Calculations on Na7Mg8Au7HfSn3Sb2O28 [P1] with r²SCAN yield a density of 7.16 g/cm3 and a crystal binding energy relative to isolated atoms of 4.54 eV per atom.
With r2SCAN+rVV10, we obtain for Mg7MoSn8Sb16 [P-4, no. 81] a density of 4.82 g/cm3, an energy relative to competing phases of 102 meV/atom and a crystal binding energy relative to isolated atoms of 2.94 eV per atom.
With r²SCAN, we obtain for LiSrCaMg2AlN4 [C2/m, no. 12] a density of 3.42 g/cm3 and a crystal binding energy relative to isolated atoms of 4.18 eV per atom.
With r2SCAN+rVV10, we obtain for NdAgTe2 [P-42_1m, no. 113] a density of 6.72 g/cm3 and an energy relative to competing phases of 52 meV/atom.
Calculations on CdS2 [P2_1/c, no. 14] with r2SCAN+rVV10 yield a density of 4.63 g/cm3, an energy relative to competing phases of 33 meV/atom and a crystal binding energy relative to isolated atoms of 2.99 eV per atom.
Calculations on Si3TeO9 [P6_3/m, no. 176] with r²SCAN yield a density of 3.12 g/cm3, an energy relative to competing phases of 46 meV/atom and a crystal binding energy relative to isolated atoms of 5.55 eV per atom.
With r²SCAN, we obtain for LiSbO3 (lithium antimonate) [R-3, no. 148] a density of 5.68 g/cm3 and a crystal binding energy relative to isolated atoms of 4.35 eV per atom.
With r²SCAN, we obtain for Mg3(PO4)2 (trimagnesium phosphate) [Cmce, no. 64] a density of 3.41 g/cm3, an energy relative to competing phases of 58 meV/atom and a crystal binding energy relative to isolated atoms of 5.46 eV per atom. Experimentally, Mg3(PO4)2 (farringtonite, P21/c) has a density of 2.76 g/cm³ (calculated X-ray density).
With r2SCAN+rVV10, we obtain for CdSb2O6 [P-31m, no. 162] a density of 6.57 g/cm3, an energy relative to competing phases of 5 meV/atom and a crystal binding energy relative to isolated atoms of 4.27 eV per atom.
Calculations on MgCdIn4Se4S4 [F-43m, no. 216] with r2SCAN+rVV10 yield a density of 5.08 g/cm3 and a crystal binding energy relative to isolated atoms of 3.49 eV per atom.
Calculations on OsBeSi [Pnma, no. 62] with r²SCAN yield a density of 11.02 g/cm3, an energy relative to competing phases of 219 meV/atom, a crystal binding energy relative to isolated atoms of 5.82 eV per atom and an electronic DOS g(EF) of 0.24 per eV per atom.
With r2SCAN+rVV10, we obtain for LiMgCd2InS5 [Pm] a density of 3.74 g/cm3, an energy relative to competing phases of 100 meV/atom and a crystal binding energy relative to isolated atoms of 3.42 eV per atom.
With r2SCAN+rVV10, we obtain for Na2Sn2O3 [I2_13, no. 199] a density of 4.89 g/cm3 and a crystal binding energy relative to isolated atoms of 4.09 eV per atom.
With r²SCAN, we obtain for 3C-silicon carbide [F-43m, no. 216] a density of 3.22 g/cm3, an energy relative to competing phases of -299 meV/atom and a crystal binding energy relative to isolated atoms of 6.44 eV per atom. Experiment gives SiC (F-43m) a density of 3.2 g/cm³ (β, powder) and a cohesive energy of 6.34 eV per atom (β (cubic)).
With optB88-vdW, we obtain for Li2H4TeO6 [C2/m, no. 12] a density of 3.61 g/cm3 and an energy relative to competing phases of 1 meV/atom.
With r²SCAN, we obtain for Tl2Hf4N3 [P-3m1, no. 164] a density of 13.61 g/cm3, an energy relative to competing phases of 111 meV/atom, a crystal binding energy relative to isolated atoms of 6.10 eV per atom and an electronic DOS g(EF) of 0.26 per eV per atom.